Compound	Space group	Case	Method	Remark	Result
aqueous conversion of [WO(C2H2O3)(OH)2(H2O)] (distorted octahedral, singlet, ligand bound by 1 alcohol O and 1 carboxyl O) to [WO2(C2H3O3)(OH)(H2O)] (octahedral, singlet, ligand bound by 1 alcohol OH and 1 carboxyl O, protonated at coordinated alcohol O)	-	balanced by liquid water; ligand, in any protonation state: glycolate	r2SCAN-D4/SMD//B3LYP-D4 with no outer waters	not checked against measurements	standard Gibbs free energy change at 25 °C 18.5 kJ mol⁻¹
reaction TiF4* + H* → TiF3* + HF* on Si-terminated C54-TiSi2(111)	-	-	optB88-vdW//rev-vdW-DF2	the same calculation in rev-vdW-DF2 missed its lab check; the saddle is only one stage's, and another may be higher; DFT didn't follow the whole path	barrier height from the separately adsorbed reactants 1.51 eV
a-Si3N4 with 4.3 NH2/nm² and 4.3 NH/nm²	-	reaction [C2HN3]H* + RuO4 → [C2HN3]ORuO2(OH)* at a full inhibitor layer of 1,2,4-triazole (bound by triazole + NH2* → C2H2N3* + NH3; 3.4 per nm²), surface cell area 1.16 nm², p = 10 Pa	transition-state theory on r2SCAN+rVV10	not checked against measurements; its edge-sharing tetrahedra may be unusually reactive; one patch of a glass that a learned potential made; the slab has a lower form; with estimated vibrations	common logarithm of the net per-site reaction rate in s⁻¹ at 150 °C, competition from other reactions ignored -7.1; common logarithm of the net per-site reaction rate in s⁻¹ at 250 °C, competition from other reactions ignored -5.7; common logarithm of the net per-site reaction rate in s⁻¹ at 350 °C, competition from other reactions ignored -4.7
low-density non-crystalline InGaZnO4 (mass density 5.24 g/cm³)	-	Zn atom (bonded to 5 O; 2.97 Å from the defect) at interstitial H (charge -1; as a hydroxyl; nearest metals Ga at 2.6 Å, In at 2.7 Å, In at 2.7 Å, In at 2.9 Å and Zn at 3.0 Å)	LAK on r2SCAN geometries	such values missed their lab check; a learned potential made the glass; metals trap two of the electrons, and in HSE06 such forms are almost never as stable as charge +1; includes a lasting rearrangement of the glass	⁶⁷Zn NQCC (C_Q) 9.9 MHz
hydrolytic cleavage of Si(OSiH3)2(CH3)-OSiH3 (model cluster for low-k SiOCH) at its Si–O bond with the aid of HF in aqueous medium	-	3 additional explicit water molecules, 1 M etchant, direct pathway without adduct formation	LC-ωPBE-D3(BJ)/SMD//B3LYP-D4	this method missed its lab check; the change with temperature is unreliable	log10 of the pseudo-first-order Eyring rate constant per bond in s⁻¹ at 80 °C and 1 mol/L etchant -3.8
hexagonal La2O3	P-3m1	Sc on La's site, in its lowest form at each charge	r²SCAN	the supercell may bias an open shell's anisotropy; not checked against measurements	change in formation energy per unit tensile biaxial strain in the (001) plane for charge state +1 with the Fermi level at the valence band maximum 122 meV/%; strain derivative of the defect formation energy for uniaxial stress along [100] (tensile strain positive), charge state +1, EF at the VBM, minimum over defect orientations 18 meV/%; max. dE_f/dε over orientations (uniaxial stress ∥ [100], tensile ε > 0, q = +1, EF = E_VBM) 26 meV/%
4H-silicon carbide	-	interstitial Ta atom, 4H polytype, charge 0, spin 1/2, about C3v symmetry, nucleus: Si with 4 C at 1.86 to 2.00 Å and 1 Ta at 2.47 Å, 2.47 Å from the atom with the most spin, mean of 3 alike	DD-PBE0 on HSE06 geometries	the isotropic part lacks core polarization	A_iso(²⁹Si) 5.93 MHz; anisotropic ²⁹Si hyperfine constant b (A∥ = a + 2b) -1.49 MHz
oxygen atom adsorbed on the Al/Sc termination of Al3Sc(111)	-	lowest-energy site at a coverage of 1.1 O/nm²	rev-vdW-DF2	-	O vib. freq. (fixed host, min. of 3 modes) 379 cm^-1; median of the three oxygen vibration frequencies in the rigid-lattice approximation 414 cm^-1; wavenumber ν̃ of the highest of three localised oxygen vibrations in a static lattice 470 cm^-1